First-principles data

With r2SCAN+U, we obtain for Rb2NpO4 (I4/mmm) a ΔE for O2 release of 7.15 eV per molecule and a first-step weight loss due to O2 release of 2.3 %.